Simulation summary

a free-standing (001) film of 6 cation layers cut from polar orthorhombic (Pca21) HfO2, polar axis c, with 1 H2O taken up on each face and 1 × (H⁺ taken off on the positive face and H⁺ added on the negative face) per 26 Å² cell by r²SCAN+rVV10 (remark: not checked against measurements; sensitive to the arrangement of H; the k-mesh can miss a band edge) → electron affinity from the bulk CBM at the positive polar surface 1.94 eV, depth of the bulk conduction band minimum below the vacuum level of the negative polar face 0.70 eV
Pca2_1 ZrO2 (011) slab in vacuum (8 cation layers), spontaneous polarization along c, positive termination gains 1 F⁻ and negative termination gains 1 H⁺, both per 38 Å² by HSE06 on r²SCAN+rVV10 geometries (remark: not checked against measurements; sensitive to the arrangement of H; the k-mesh can miss a band edge) → electron affinity from the bulk CBM at the positive polar surface 3.83 eV, depth of the bulk conduction band minimum below the vacuum level of the negative polar face 1.26 eV
Pca2_1 Hf0.5Zr0.5O2 (100) slab in vacuum (2 cation layers), P along c, Hf and Zr ordered on alternate planes, F substituted for 2 O per 26 Å² on each face, 2 F per O removed by one-shot HSE06 on r²SCAN+rVV10 orbitals and geometries (remark: not checked against measurements; the k-mesh can miss a band edge) → electron affinity from the bulk CBM at the positive polar surface 4.72 eV, depth of the bulk conduction band minimum below the vacuum level of the negative polar face 4.66 eV